Compound & Symmetry & Functional & Remark & Formation energy [eV per atom] \\
\hline
Ni3PtTiSi3 & Cmm2 & PET-OMat-S (machine-learned potential) & - & -0.43 \\
ZrTeSe4 & P2/m & SevenNet-0+D3(BJ) (machine-learned potential) & - & -0.68 \\
Ti2Pt2InSb & I-42d & vdW-DF2 & doubtful: it includes the strain energy of another functional's geometry & -0.47 \\
RhSb2 (rhodium diantimonide) & P2_1/c & r2SCAN+SOC & doubtful: it includes the strain energy of another functional's geometry & -0.50 \\
NiAgCu5 & I4mm & SevenNet-0 (machine-learned potential) & - & 0.05 \\
SrPbSe2 & R-3m & HSE06 hybrid DFT & - & -1.42 \\
BaAg2Sn2 & I4/mmm & HSE06 hybrid DFT & doubtful: it includes the strain energy of another functional's geometry & -0.43 \\
cubic dizirconium carbide & Fd-3m & PET-OMat-S (machine-learned potential) & - & -0.65 \\
RbHgBiBr6 & P312 & DFT (PBEsol) & - & -1.01 \\
Ba6GaSb2 & P-62m & DFT (PBEsol) & - & -0.68 \\
InAl2P2As & I-4m2 & r2SCAN meta-GGA & - & -0.58 \\
Zr2NbBi & P4/mmm & HSE06 hybrid DFT & doubtful: it includes the strain energy of another functional's geometry & -0.28 \\
HfSeH2 & R-3m & DFT (PBEsol) & doubtful: it includes the strain energy of another functional's geometry & -0.81 \\
Ir7NiSn2Ge2 & Cm & N12 & doubtful: it includes the strain energy of another functional's geometry & -0.19 \\
ZrSn4S10 & C2/m & r2SCAN+D3(BJ) & - & -0.83 \\
CdZn2S2Te & P3m1 & SevenNet-l3i5 (machine-learned potential) & - & -0.60 \\